NbYN2 in P6_3/mmc, No. 194
functional: r2SCAN
lowest antisite pair formation energy: 2.35 eV

Al3Zr5N in P6_3/mcm, No. 193, (0001) facet, slab: large
functional: r2SCAN
r²SCAN adsorption energy of F: -3.238 eV